DFT results

At the HSE06@PBE level, a (010) film of GaAl2N3 (about 14 Å thick ({110} on the underlying cubic axes), with In for the outermost Al) shows an EA of 4.1 eV. At the DFT (PBEsol) level, a (010)-oriented surface of Ta2O5 (Cmmm) (13.0 Å film) shows an EA of 4.7 eV. Measurements on Ta2O5 (phase not stated) find an electron affinity of 3.2 eV. According to DFT-LDA, the (11-20) surface of Al2PAs (R3m) (5.9 Å film) has an EA of 5.4 eV. According to HSE06 hybrid DFT, the (11-20) surface of RbTlSnF6 (P3m1) (9.3 Å film) has an EA of 2.5 eV. According to PBEsol+D3(BJ), a 2D slab of ordered InSe0.5S0.5 (Cm) (1 layer) has an EA of 3.6 eV. At the DFT-LDA level, a (0001)-oriented surface of ilmenite-type SnMgO3 (4.6 Å film) shows an EA of 2.6 eV. According to HSE06 hybrid DFT, a (11-20)-oriented surface of TiHgN2 (P3m1) (6.9 Å film) has an EA of 2.8 eV. At the rSCAN level, a 2D slab of MoSeTe (P-3m1) (2 layers) shows an EA of 4.5 eV.